Simulation summary

LAK on r²SCAN geometries run on amorphous InGaZnO4 (cooled at 270 K/ps), In atom (bonded to 5 O; 3.64 Å from the defect) at an O vacancy holding one H (charge +1; as H on metal; the missing O was bonded to 1 In, 1 Ga and 2 Zn; nearest metals Ga at 1.9 Å, In at 2.2 Å, Zn at 2.3 Å, Zn at 2.5 Å and Zn at 3.6 Å) (remark: such values missed their lab check, which had only other elements; a learned potential made the glass; includes a lasting rearrangement of the glass; the sign means little, as η is near 1) finished: indium-115 quadrupolar coupling C_Q = -174 MHz
LAK on r²SCAN geometries run on amorphous In-Ga-Zn oxide (In:Ga:Zn = 5:1:3), In atom (bonded to 5 O; 3.99 Å from the defect) at an O vacancy (charge 0; the missing O was bonded to 2 In, 1 Ga and 1 Zn; nearest metals In at 1.6 Å, In at 2.0 Å, Zn at 2.5 Å, Ga at 2.8 Å and Zn at 3.6 Å) (remark: such values missed their lab check, which had only other elements; a learned potential made the glass) finished: indium-115 quadrupolar coupling C_Q = -141 MHz